Crystal  Symmetry  System  Theory  Remark  γ_surf [J/m^2]
PbO2  Pnma  (001) surface, d_slab = 8.5 Å  BEEF-vdW  doubtful: it includes the strain energy of another functional's geometry  0.77
V8Pt  I4/mmm  (101) surface, d_slab = 8.6 Å  HSE06  doubtful: it includes the strain energy of another functional's geometry  2.82
NaGeP  P63mc  (10-10) surface, d_slab = 12.5 Å  BEEF-vdW  doubtful: it includes the strain energy of another functional's geometry  0.84
HgGeSe  P3m1  (11-20) surface, d_slab = 7.9 Å  PBEsol  -  0.27